First-principles data

tetragonal NbTi3Ge2 (I4mm) | r²SCAN | crystal density 6.501 g cm⁻³ | mean nearest-neighbor separation 2.641 angstrom | lattice parameter a 3.670 angstrom | length of lattice vector c 14.48 angstrom | mean Nb-site bond distance (CN = 5) 2.671 angstrom
monoclinic AsH (Cm) | rev-vdW-DF2 | crystal density 3.837 g cm⁻³ | interaxial angle β in the conventional cell 90.18 °
SiGeO4 (P1) | r²SCAN | crystal density 2.948 g cm⁻³ | mean nearest-neighbor separation 1.638 angstrom | lattice parameter a 5.022 angstrom | length of lattice vector b 5.028 angstrom | length of lattice vector c 8.403 angstrom | average distance from Ge to its 4 nearest neighbors 1.733 angstrom
tetragonal Zr5RuAl4 (P4/mmm) | r²SCAN | crystal density 5.812 g cm⁻³ | mean nearest-neighbor separation 2.930 angstrom | lattice parameter a 3.086 angstrom | length of lattice vector c 19.95 angstrom | average distance from the Zr site to its first coordination shell 3.042 angstrom